crystal	system	functional	remark	result
noncrystalline SiO2 with a mixed termination of Me3SiO (2.1 per nm²) and OH (2.1 per nm²)	etch step (*O)3Si(OH) + HCl(g) → (*O)3SiCl + H2O(g) (HCl replacing OH), at the Si that starts bonded to O at 1.60, O at 1.61, O at 1.62 and O at 1.65 Å, whose 1.62 Å bond breaks, 1.45 nm² cell	HSE06-D3(BJ)//r²SCAN+rVV10	r2SCAN+rVV10 missed its lab check on barriers; one patch of a glass that a learned potential made; one site of one small amorphous model	energy barrier from the adsorbed reactants to the transition state 1.31 eV; transition state energy E_TS referenced to the free reactants 1.01 eV; transition-state energy relative to the adsorbed products 0.57 eV; overall activation energy (maximum energy rise from any state to any later state, desorption included) 1.31 eV
Ge(110)-H surface	reaction GeH3SiH3(g) + H* → GeH3* + SiH4(g) (exchange with a surface group; the molecule's Ge atom gives one of its own H atoms to the leaving group, and takes the surface's) at a surface Ge atom, 1.36 nm² cell	HSE06-D3(BJ)//r²SCAN+rVV10	not checked against measurements	activation barrier from the adsorbed state 1.50 eV; relative energy of the transition state (zero = separated reactants) 1.14 eV; barrier for the back reaction of the adsorbed products 1.82 eV; overall activation energy, largest rise from any state to a later one, with desorption included 1.50 eV
β-Si3N4(0001) terminated with 6.0 NH2 and 6.0 NH groups per nm²	reaction N-H* + Nb(OEt)5 → N-Nb(OEt)4* + EtOH (first ligand exchange), 1.50 nm² cell	HSE06-D3(BJ)//r²SCAN+rVV10 with a ωB97M-V cluster correction	r2SCAN+rVV10 missed its lab check on barriers	E_a (from the adsorbed state) 0.95 eV; transition state energy E_TS referenced to the non-interacting reactants -0.46 eV; transition-state energy relative to the adsorbed products 0.33 eV; overall activation energy (maximum energy increase from any state to any later state, including desorption) 1.18 eV
a-Si:H with C_H = 10 at.% (simulation cell: H12Si108)	reaction Si-H + H2S → Si-SH + H2 of one molecule with one Si-H bond, at one 1.5 Å bond picked for a low transition state, with the attacked Si bonded to 1 H and 3 Si, and the leaving H to 1 Si	r²SCAN+rVV10	barely checked against measurements; a learned potential made the glass; other bonds change too; probably about 0.2 eV too low, to judge by coupled cluster on molecules; the highest of 3 saddles; includes the molecule's move from another atom, where it may react more easily; a higher saddle may lie on the way; the gap nearly closes, so one determinant may be unreliable	barrier height from the molecule's lowest-energy configuration adjacent to the bond 1.13 eV
otherwise H-covered Si(001)-2×1	reaction Sb(CH3)3(g) → Sb(CH3)2* + CH3* (dissociative adsorption) at the two atoms of one dimer (bare Si and bare Si), 2.36 nm² cell	rev-vdW-DF2//r²SCAN+rVV10	r2SCAN+rVV10 missed its lab check on barriers	E_a (from the adsorbed state) 1.31 eV; transition state energy E_TS referenced to the non-interacting reactants -0.06 eV; reverse activation energy 2.81 eV
a-Al2O3 with an areal fluorine density of 7.2×10¹⁴ cm⁻²	ligand transfer F* + AlCl3 → Cl* + AlFCl2, which hands Cl to a top Al atom (originally bonded to 2 O and 2 F), 1.11 nm² cell	HSE06-D3(BJ)//r²SCAN+rVV10	r2SCAN+rVV10 missed its lab check on barriers; one patch of a glass that a learned potential made; the barrier may be largely the molecule's release from another site; the surface is metastable, as it has a lower form	intrinsic activation energy (relative to the adsorbed reactant) 0.98 eV; apparent activation barrier relative to the separated reactants -1.09 eV; E_TS − E_products(ads) 0.72 eV; overall energy barrier, desorption included (largest energy rise from any state to any later state) 2.03 eV
LiF(100)	ligand transfer F* + Hacac → acac* + HF, which hands acac to a top Li atom (originally bonded to 5 F), 1.18 nm² cell	HSE06-D3(BJ)//r²SCAN+rVV10	r2SCAN+rVV10 missed its lab check on barriers; a higher saddle may lie on the way; a lower path may exist; the barrier may be largely the molecule's release from another site; the saddle may be that of another motion	intrinsic activation energy (relative to the adsorbed reactant) 2.13 eV; apparent activation barrier relative to the separated reactants 1.34 eV